{"compound": "ordered In0.6Al0.4As0.8Sb0.2(010)", "space_group": "Imm2", "system": "4.3 Å thick layer", "method": "DFT-HSE06", "calculated smallest direct gap [eV]": 1.798}
{"compound": "NiPtCoFe(11-20)", "space_group": "R3m", "system": "3.9 Å thick layer", "method": "DFT-HSE06", "remark": "doubtful: the run may have ended in a false, metastable or unconverged electronic or spin state", "net magnetic moment [μB per atom]": 1.64}